compound, space group, method, result
PbFe3O(PO4)3, P21/m, r²SCAN+U, electron mass (along b) 1.5 m_e
Ho(OH)2Cl, P21/m, r²SCAN+rVV10, electron mass (at 7° from [101]) 0.78 m_e; electron mass (along b) 0.83 m_e; electron mass (at 11° from [10−1]) 1.8 m_e